alpha-quartz SiO2 [P3221], C on O's site next to interstitial H, charge -1, atom: Si with 3 O at 1.65 to 1.66 Å and 1 C at 1.73 Å, 1.7 Å from the defect
functional: HSE06 ΔSCF on r2SCAN geometries
remark: such values missed their lab check; the frozen core may make Si's shifts 10 to 20% too large
EB(Si 2p) − EB(Si 2p, perfect crystal): -2.69 eV

antiparallel bilayer of InSe midway between AbbA BaaB and AbbA CbbC stacking, stacking listed bottom to top, anions in uppercase
functional: HSE06-D3(BJ) on r2SCAN+rVV10 geometries
remark: not checked against measurements; sensitive to the layer spacing, which this method didn't relax
energy relative to AbbA BaaB stacking: 23.46 meV per unit cell

surface reaction Ti(NH3)Br_ads → Ti(NH3)_ads + Br_ads on TiN(100), N/Ti termination
functional: r2SCAN+rVV10//rev-vdW-DF2
remark: the same calculation in rev-vdW-DF2 missed its lab check; the top lies below the separated reactants or products
energy barrier for the surface reaction from the adsorbed initial state: 0.95 eV

W_5/h-BN monolayer, lowest-energy geometry found, no chemical reaction with the support
functional: r2SCAN+rVV10
remark: this method missed its lab check
binding energy per atom relative to isolated adatoms (positive = bound): 3.86 eV
energy required to detach a single atom from the cluster onto the bare surface as an isolated adatom: 5.89 eV
energy per metal atom referenced to the bulk phase of the metal: 4.15 eV
mean adsorption energy per atom relative to free atoms (positive = exothermic): 4.20 eV
splitting energy into 3-atom + 2-atom adsorbed clusters: 6.59 eV

free-standing Hf0.5Zr0.5O2 slab (parent phase: polar orthorhombic Pca21, orientation: (101), cation layers: 8), polar axis along c, alternating Hf and Zr planes, 5 H2O adsorbed per 37 Å² surface cell on each side
functional: r2SCAN+rVV10
remark: not checked against measurements
d_7,8 (cation layers numbered from the P+ surface): 1.840 angstrom

Ru/o-Hf0.5Zr0.5O2/Ru stack in short circuit ((111)-oriented Pca2_1 film, (0001)-oriented metal), 6 cation planes thick, ordered alloy, hcp Ru strained to fit the film, abrupt single-domain model, polarization counted from cubic fluorite, with La in place of all the outermost cations and 1/2 O removed for each outermost cation at its top interface, polarized toward the top interface, planes counted from the interface that the polarization points away from
functional: r2SCAN+rVV10
remark: not checked against measurements
layer-projected DOS at the Fermi energy, cation layer 1: 0.088 per eV per cation
layer-projected DOS at the Fermi energy, cation layer 2: 0.0052 per eV per cation
layer-projected DOS at the Fermi energy, cation layer 3: 0.00025 per eV per cation
layer-projected DOS at the Fermi energy, cation layer 4: 0.00018 per eV per cation
layer-projected DOS at the Fermi energy, cation layer 5: 0.0023 per eV per cation
layer-projected DOS at the Fermi energy, cation layer 6: 0.092 per eV per cation

Ru(0001) surface, no adsorbates or surface termination groups, reaction Ru(dmbd)(CO)3 → Ru(dmbd)(CO)2* + CO* (dissociative adsorption; dmbd = 2,3-dimethylbutadiene), 1.01 nm² surface cell
functional: RPBE//r2SCAN+rVV10
remark: r2SCAN+rVV10 missed its lab check on barriers; a lower path may exist
activation barrier relative to the adsorbed state: 0.09 eV
transition state energy with respect to the isolated reactants: -0.71 eV
reverse barrier: 0.07 eV

Si4O5N2 in non-crystalline form, one N2 molecule, lowest-energy site in one cell, centered 3.17 Å from the nearest atom of the pristine glass, shortest contact N–O 3.05 Å
functional: r2SCAN+rVV10
remark: not checked against measurements; a learned potential made the glass
solution energy (relative to the free gas, negative if bound): -0.31 eV
zero-point energy (ZPE) contribution to the energy of solution: 0.03 eV

tetragonal WSi2 (tungsten silicide) [I4/mmm, No. 139], Pt dopant on a Si site (PtSi), rich conditions defined by equilibrium with the elemental solids or by vacancy formation energies falling to zero, other intermetallic or compound phases disregarded
functional: RPBE on r2SCAN geometries
remark: not checked against measurements; may not be converged with the cell's size
E_sol(Pt), W-rich, μ_Pt = E_bulk(Pt): 1.22 eV
E_sol(Pt), Si-rich, μ_Pt = E_bulk(Pt): 1.68 eV

gas-phase reaction TeH(nPr) → TeH2 + propene
functional: ωB97M(2)//PBE0-D3(BJ)
remark: not checked against measurements
enthalpy of reaction at 298 K: 85.4 kJ/mol

fragmentation of a free PBr molecule into atomic phosphorus and the Br⁻ anion upon electron capture
functional: B2GP-PLYP-D3(BJ)//ωB97X-D3(BJ)
remark: not checked against measurements
thermodynamic threshold energy at 0 K: -0.53 eV

amorphous Si3N4, reaction Si-N + H2 → Si-H + H-N of one molecule with one Si-N bond, at one 1.74 Å bond picked as typical, with the attacked Si bonded to 4 N, and the leaving N to 3 Si at angles of 109° and 130° to the bond
functional: PBE0-D3(BJ) on r2SCAN+rVV10 geometries
remark: not checked against measurements; a learned potential made the glass
pre-reaction complex (PRC) formation energy from the free gas molecule and the empty glass host: 0.53 eV